carbon (Fd-3m, cubic), Be–vacancy pair (Be_C–Vac_C), charge +1, spin 1/2, about Cs symmetry, nucleus: C with 3 C at 1.50 to 1.51 Å and 1 Be at 2.03 Å, with the most spin by DD-PBE0 on HSE06 geometries (remark: may not be the lowest state of this charge) → carbon-13 contact hyperfine coupling 68.0 MHz, anisotropic ¹³C HFC A_aniso (A∥ = A_iso + 2A_aniso) 28.2 MHz, net spin within the atom's Voronoi cell 0.252 electrons
4H-carborundum, complex formed by a Ga-on-Si substitution and a vanadium-on-Si substitution, 4H polytype, charge -1, spin 1/2, on the hexagonal site of Si and the quasi-cubic site of Si, about Cs symmetry, nucleus: C with 3 Si at 1.86 to 1.88 Å and 1 V at 1.98 Å, 1.98 Å from the atom with the most spin by PBEsol on HSE06 geometries → carbon-13 contact hyperfine coupling -14.6 MHz, anisotropic ¹³C HFC A_aniso (A∥ = A_iso + 2A_aniso) -1.01 MHz, net spin within the atom's Voronoi cell 0.003 electrons